Q: What does r²SCAN+rVV10 give for ordered InSe0.75S0.25 [Cm, no. 8] (temperature: 300)?
A: The lattice thermal conductivity along c at 300 K by the Boltzmann equation in r2SCAN is 9.39 W/(m K).

Task: estimate the r2SCAN meta-GGA result for TiGeO4 [Cmmm, no. 65] (temperature: 300).
Answer: lattice thermal conductivity along c at 300 K by the Boltzmann equation in r2SCAN 27.62 W/(m K)

Q: What does r2SCAN meta-GGA give for Ca2BiF [Cmcm] (temperature: 300)?
A: The lattice thermal conductivity along c at 300 K by the Boltzmann equation in r2SCAN is 2.09 W/(m K).

Q: What does r2SCAN meta-GGA give for AgGaAl4S8 [F-43m] (temperature: 300)?
A: The lattice thermal conductivity along c at 300 K by the Boltzmann equation in r2SCAN is 3.04 W/(m K).